Calculated properties

ZrN in Fm-3m, no. 225, under a constant hydrostatic pressure of 4 GPa, in tension along [100], other stresses relaxed, stress and strain counted from the hydrostatic state | r²SCAN | d(Zr–N) of the most stretched bond at tensile strain ε = 0%: 2.282 Å | d(Zr–N) of the most stretched bond at tensile strain ε = 1%: 2.305 Å | d(Zr–N) of the most stretched bond at tensile strain ε = 2.5%: 2.339 Å | d(Zr–N) of the most stretched bond at tensile strain ε = 5%: 2.396 Å | d(Zr–N) of the most stretched bond at tensile strain ε = 7.5%: 2.453 Å